DFT results

[r2SCAN] Ni₄LaB(101̄0) surface (P6/mmm), no spin: surface energy = 1.86 J/m2
[r2SCAN] ScOs5Al7 (I4mm): shear modulus = 120 GPa, Young's modulus = 301 GPa
[HSE06] RbGeB₃O₇ (Pna2₁): theoretical least direct gap = 6.70 eV, theoretical band gap with spin-orbit coupling = 6.70 eV
[r2SCAN] MgCa₃Ba₄Na₂B₆N₁₂ (C2/m): magnetic moment = 0.00 μB/atom
[r2SCAN] CsBaCaH3S (I4mm): volume = 25.1 Å³/atom
[r2SCAN+rVV10] Cs₂O₂ (cesium peroxide) (Immm): shear modulus = 6 GPa, Young's modulus = 18 GPa
[r2SCAN] Ta₇IrGd₈O₃₂ (C2) (remark: the magnetic order is undecided): magnetic moment = 0.54 μB/atom
[a learned potential, on slabs that it relaxed and DFT didn't] SnSi₂P₃ (P4/m): mean surface energy of the equilibrium shape, from slabs that a learned potential relaxed and DFT didn't = 0.49 J/m², share of the equilibrium shape on its main form of face, from slabs that a learned potential relaxed and DFT didn't = 72 %, flatness of the equilibrium shape, from slabs that a learned potential relaxed and DFT didn't = 1, elongation of the equilibrium shape, from slabs that a learned potential relaxed and DFT didn't = 1.96, sphericity of the equilibrium shape, from slabs that a learned potential relaxed and DFT didn't = 0.83
[r2SCAN] CaSiTeO₆ (P6₃22): shear modulus = 62 GPa, Young's modulus = 160 GPa
[PBEsol] BaGaAlO4 (P63): density = 4.64 g/cm³, energy above competing phases = 23 meV/atom
[r2SCAN+rVV10] Al₁₆Zn₈Li₁₆Se₃₇S₂ (P1), neutral Zn-site vacancy (V_Zn), Zn-rich: formation energy = 0.25 eV
[r2SCAN] InSbO₄ (indium antimonate) (P2₁/c): density = 6.81 g/cm³, energy above competing phases = -102 meV/atom, cohesive energy = 4.44 eV/atom [experiment: InSbO4 (monoclinic): density = 6.89 g/cm³]
[r2SCAN] SrRhO3 (Pnma), (001) surface: surface energy = 1.24 J/m2
[r2SCAN] BiPt₂Y₂Sm₃ (I4̄2m): volume = 27.0 Å³/atom
[r2SCAN] CoMn₄Ge₃ (P3̄1m): volume = 13.8 Å³/atom
[HSE06] Cs2LiAlAsP (Cmce): theoretical band gap = 2.03 eV